amorphous In-Ga-Zn oxide (In:Ga:Zn = 3:2:1), In atom (bonded to 5 O; 3.59 Å from the defect) at interstitial H (charge +1; as a hydroxyl; nearest metals Zn at 2.3 Å, In at 2.4 Å, In at 2.6 Å, In at 2.7 Å and In at 3.5 Å) by r²SCAN (remark: not checked against measurements; a learned potential made the glass; without the cell's charged background, about 0.2 eV higher per unit of positive charge; with the core hole its sign may differ) -> In 1s XPS binding energy shift (initial-state approximation) referenced to the mean of all In sites in the defect-free film 0.04 eV, initial-state ΔBE(In 1s) vs. the same atom without the defect 0.10 eV
amorphous In-Zn oxide (In:Zn = 2:1), In atom (bonded to 5 O; 3.65 Å from the defect) at an O vacancy holding one H (charge -1; as H on metal; the missing O was bonded to 3 In and 1 Zn; nearest metals In at 1.9 Å, In at 2.1 Å, In at 2.6 Å, Zn at 2.7 Å and In at 2.9 Å) by r²SCAN (remark: not checked against measurements; a learned potential made the glass; it may ionize in a larger cell; metals trap two of the electrons, and in HSE06 such forms are almost never as stable as charge +1; without the cell's charged background, about 0.2 eV higher per unit of positive charge; with the core hole its sign may differ) -> In 1s XPS binding energy shift (initial-state approximation) referenced to the mean of all In sites in the defect-free film 0.05 eV, initial-state ΔBE(In 1s) vs. the same atom without the defect 0.04 eV
In2O3 in the amorphous phase, In atom (bonded to 6 O; 3.50 Å from the defect) at an O vacancy (charge 0; the missing O was bonded to 3 In; nearest metals In at 1.8 Å, In at 2.0 Å, In at 2.6 Å, In at 3.5 Å and In at 3.8 Å) by r²SCAN (remark: not checked against measurements; a learned potential made the glass; the structure isn't a minimum in HSE06; with the core hole its sign may differ) -> In 1s XPS binding energy shift (initial-state approximation) referenced to the mean of all In sites in the defect-free film -0.26 eV, initial-state ΔBE(In 1s) vs. the same atom without the defect 0.05 eV
amorphous InGaO_x (In/Ga = 1/5), In atom (bonded to 6 O; 2.83 Å from the defect) at interstitial H (charge -1; as H on metal; nearest metals Ga at 1.5 Å, Ga at 2.6 Å, Ga at 2.7 Å, In at 2.8 Å and Ga at 3.1 Å) by r²SCAN (remark: not checked against measurements; a learned potential made the glass; usually not the lowest form at this charge; includes a lasting rearrangement of the glass; without the cell's charged background, about 0.2 eV higher per unit of positive charge; with the core hole its sign may differ) -> In 1s XPS binding energy shift (initial-state approximation) referenced to the mean of all In sites in the defect-free film 0.04 eV, initial-state ΔBE(In 1s) vs. the same atom without the defect 0.24 eV
amorphous InGaO_x (In/Ga = 1/2), In atom (neighbours O at 2.08, 2.10, 2.14, 2.14 and 2.45 Å; nearest metal Ga at 2.99 Å; 2.11 Å from the defect) at an O vacancy (charge +2; the missing O was bonded to 2 In and 1 Ga; nearest metals In at 2.1 Å, Ga at 2.2 Å, In at 2.5 Å, In at 2.9 Å and In at 3.1 Å) by r²SCAN (remark: not checked against measurements; a learned potential made the glass; includes a lasting rearrangement of the glass; without the cell's charged background, about 0.2 eV higher per unit of positive charge; with the core hole its sign may differ) -> In 1s XPS binding energy shift (initial-state approximation) referenced to the mean of all In sites in the defect-free film 0.66 eV, initial-state ΔBE(In 1s) vs. the same atom without the defect 0.65 eV
amorphous In-Ga-Zn oxide (In:Ga:Zn = 2:3:1), In atom (bonded to 5 O; 3.53 Å from the defect) at an O vacancy holding two H (charge +2; as one H on metal and a hydroxyl; the missing O was bonded to 2 In and 1 Ga; nearest metals Ga at 1.8 Å, In at 2.1 Å, In at 2.5 Å, Ga at 2.9 Å and Zn at 3.1 Å) by r²SCAN (remark: not checked against measurements; a learned potential made the glass; without the cell's charged background, about 0.2 eV higher per unit of positive charge; with the core hole its sign may differ) -> In 1s XPS binding energy shift (initial-state approximation) referenced to the mean of all In sites in the defect-free film 0.20 eV, initial-state ΔBE(In 1s) vs. the same atom without the defect 0.01 eV
non-crystalline InGaZnO4 formed by cooling at 270 kelvin per picosecond, In atom (bonded to 6 O; 3.85 Å from the defect) at an O vacancy with one H 4.6 Å away (charge +1; as H on metal; the missing O was bonded to 1 In and 3 Zn; the metals nearest to the vacant site are Zn at 1.9 Å, Zn at 2.3 Å, In at 2.6 Å, Zn at 2.9 Å and Ga at 3.2 Å) by r²SCAN (remark: not checked against measurements; a learned potential made the glass; includes a lasting rearrangement of the glass; without the cell's charged background, about 0.2 eV higher per unit of positive charge; with the core hole its sign may differ) -> In 1s XPS binding energy shift (initial-state approximation) referenced to the mean of all In sites in the defect-free film 0.23 eV, initial-state ΔBE(In 1s) vs. the same atom without the defect 0.31 eV
amorphous InZnO_x (In/Zn = 1/3), In atom (bonded to 6 O; 3.54 Å from the defect) at an O vacancy with one H 3.4 Å away (charge -1; as H on metal; the missing O was bonded to 4 Zn; the metals nearest to the vacant site are In at 1.8 Å, Zn at 1.9 Å, Zn at 1.9 Å, Zn at 2.7 Å and Zn at 3.1 Å) by r²SCAN (remark: not checked against measurements; a learned potential made the glass; it may ionize in a larger cell; metals trap two of the electrons, and in HSE06 such forms are almost never as stable as charge +1; without the cell's charged background, about 0.2 eV higher per unit of positive charge; with the core hole its sign may differ) -> In 1s XPS binding energy shift (initial-state approximation) referenced to the mean of all In sites in the defect-free film -0.55 eV, initial-state ΔBE(In 1s) vs. the same atom without the defect 0.02 eV